Computed values

Crystal, System, Functional, Remark, Result
complex of added sulfur and a trivalent carbon center (back-bonded to three Si) near the interface in SiO2-covered polar-face 4H-SiC, 1.0 Å into the 4H-SiC from its (000-1) carbon-face interface with SiO2 (interface 2), r²SCAN, one site in one model; a lower structure may be missing; the same calculation in HSE06 missed its lab check, transition level above valence band of 4H-SiC (+1/0) 0.27 eV; transition level above valence band of 4H-SiC (0/-1) 1.24 eV
C_i near the Al2O3/4H-SiC(0001) interface, "0.6 Å from interface 2 on the amorphous Al2O3 side, C face (000-1) of 4H-SiC, q = +2: 1 C + 1 O bonds, q = -4: 1 Al + 1 C + 1 O bonds", TASK, one site in one model; a metastable level in HSE06; the same calculation in HSE06 missed its lab check, transition level above valence band of 4H-SiC (+2/+1) 0.51 eV